DFT results

| Crystal | Space group | System | Theory | Nearest-neighbour distance dNN of F (neighbour: Te), charge +1 [Å] | Nearest-neighbour distance dNN of F (neighbour: Cd), charge -1 [Å] |
|---|---|---|---|---|---|
| zinc-blende CdTe | F-43m | interstitial F | DD-RSH-CAM | 2.04 | 2.46 |